First-principles data

DFT-PBEsol predicts that a neutral vacant Ga site in Ga3Y (Pm-3m) (supercell of 32 atoms, under yttrium-rich conditions) has an energy of formation of 0.47 eV. rMS-RPBEl predicts that a neutral C interstitial in Au2Pt (P-3m1) (supercell of 27 atoms, under platinum-rich conditions) (remark: doubtful: it includes the strain energy of another functional's geometry) has an energy of formation of 2.82 eV. mBEEF predicts that a neutral Ag vacancy in AgAuSn (F-43m) (24-atom cell, from the pure elements) (remark: doubtful: it includes the strain energy of another functional's geometry) has an energy of formation of 0.54 eV. BEEF-vdW predicts that a neutral vacant Sn site (site 2 of 3) in Sn8La2Mg (P4/mmm) (33 atoms per supercell, pure elements as reference) (remark: doubtful: it includes the strain energy of another functional's geometry) has an energy of formation of 1.00 eV. DFT-PBEsol gives a neutral Mg-on-Cr antisite in MgCr2Te4 (Fd-3m) (28-atom cell, from the pure elements) an energy of formation of -0.93 eV. PET-OMat-S (machine-learned potential) gives a neutral vacant Ga site (site 3 of 4) in Ga7As2Sb5 (I-4m2) (28 atoms per supercell, pure elements as reference) an energy of formation of 2.34 eV. r²SCAN+D3(BJ)-ATM gives a neutral Sn-on-S antisite (site 1 of 2) in Sn2SSe3 (P3m1) (36-atom cell, from the pure elements) an energy of formation of 1.96 eV. AM05 gives a neutral vacant Se site in InSeS (P21/c) (24 atoms per supercell, pure elements as reference) (remark: doubtful: it includes the strain energy of another functional's geometry) an energy of formation of 0.97 eV. MACE-MPA-0 (machine-learned potential) predicts that a neutral vacant O site (3-fold site) in Al2O3 (Cm) (supercell of 30 atoms, under oxygen-rich conditions) has an energy of formation of 7.33 eV. hybrid DFT (HSE06) predicts that a neutral vacant Se site (site 1 of 2) in Ga2SSe2 (Cc) (30 atoms per supercell, pure elements as reference) has an energy of formation of 2.85 eV. hybrid DFT (HSE06) gives a neutral vacant Ag site in AgPd3Ca2 (P63/mmc) (36 atoms per supercell, pure elements as reference) (remark: doubtful: it includes the strain energy of another functional's geometry) an energy of formation of 0.89 eV. PET-OMat-S+D3(BJ) (machine-learned potential) gives a neutral vacant Se site in Te2Se (R3m) (supercell of 48 atoms, under tellurium-rich conditions) an energy of formation of 0.86 eV. PET-OMAD-S (machine-learned potential) predicts that a neutral vacant Al site in AlGaTi (I41/amd) (24 atoms per supercell, pure elements as reference) has an energy of formation of 2.00 eV. PET-OMat-S (machine-learned potential) gives a neutral vacant Se site in cubic RuSe2 (supercell of 24 atoms, under selenium-rich conditions) an energy of formation of 3.26 eV. rSCAN gives a neutral vacant Pd site in Ga3Pd2Y2 (C2/m) (28 atoms per supercell, pure elements as reference) (remark: doubtful: it includes the strain energy of another functional's geometry) an energy of formation of 2.06 eV. PET-OMat-S (machine-learned potential) gives a neutral Li interstitial in GaInCaF6 (P312) (27 atoms per supercell, pure elements as reference) an energy of formation of -0.94 eV.